DFT results

## Y4PtInGe4 (space group No. 12)
r²SCAN results
⟨q_Bader⟩(Y): 1.61 e
⟨q_Bader⟩(Pt): -1.54 e
⟨q_Bader⟩(In): -0.44 e
⟨q_Bader⟩(Ge): -1.12 e

## W2B3 (space group No. 44)
r²SCAN results
⟨q_Bader⟩(W): 1.08 e
⟨q_Bader⟩(B): -0.72 e

## C13H11Cl2NO4 (space group No. 2)
r2SCAN+rVV10 results
⟨q_Bader⟩(C): 0.36 e
⟨q_Bader⟩(H): 0.18 e
⟨q_Bader⟩(O): -1.20 e
⟨q_Bader⟩(N): -1.37 e
⟨q_Bader⟩(Cl): -0.24 e

## EuLuCuS3 (space group No. 63)
r²SCAN results
⟨q_Bader⟩(Eu): 1.51 e
⟨q_Bader⟩(Lu): 1.95 e
⟨q_Bader⟩(Cu): 0.39 e
⟨q_Bader⟩(S): -1.28 e

## Sr5Al5Ge (space group No. 187)
r²SCAN results
⟨q_Bader⟩(Sr): 1.24 e
⟨q_Bader⟩(Al): -0.78 e
⟨q_Bader⟩(Ge): -2.32 e

## C8H20AuClN4O2 (space group No. 15)
r2SCAN+rVV10 results
⟨q_Bader⟩(N): -1.32 e
⟨q_Bader⟩(H): 0.19 e
⟨q_Bader⟩(Au): 0.13 e
⟨q_Bader⟩(C): 0.57 e
⟨q_Bader⟩(O): -1.18 e
⟨q_Bader⟩(Cl): -0.75 e

## BaNi2Al5 (space group No. 71)
r²SCAN results
⟨q_Bader⟩(Ba): 1.13 e
⟨q_Bader⟩(Ni): -3.37 e
⟨q_Bader⟩(Al): 1.12 e

## full-Heusler ScCo2Ge
r²SCAN results
⟨q_Bader⟩(Sc): 1.42 e
⟨q_Bader⟩(Co): -0.46 e
⟨q_Bader⟩(Ge): -0.50 e

## SrNiNpS3 (space group No. 63)
r²SCAN results
⟨q_Bader⟩(Sr): 1.53 e
⟨q_Bader⟩(Ni): 0.25 e
⟨q_Bader⟩(Np): 1.87 e
⟨q_Bader⟩(S): -1.22 e

## La2Co3IrSi4 (space group P-4m2)
r²SCAN results
⟨q_Bader⟩(La): 1.53 e
⟨q_Bader⟩(Co): -0.43 e
⟨q_Bader⟩(Ir): -2.00 e
⟨q_Bader⟩(Si): 0.06 e

## Mg4Pt3 (space group No. 166)
r²SCAN results
⟨q_Bader⟩(Mg): 1.59 e
⟨q_Bader⟩(Pt): -2.12 e

## K3PuSb2Se6 (space group No. 12)
r2SCAN+rVV10 results
⟨q_Bader⟩(K): 0.79 e
⟨q_Bader⟩(Pu): 1.73 e
⟨q_Bader⟩(Sb): 1.08 e
⟨q_Bader⟩(Se): -1.04 e